Compound & Symmetry & System & Functional & Calculated band gap [eV] \\
\hline
orthorhombic Zn2Cd3S3Se2 & #44 & (1 0 0) surface, 8.1 Å film & r2SCAN & 2.0 \\
monoclinic Sr2BaTe2S & #15 & - & HSE12s & 2.4 \\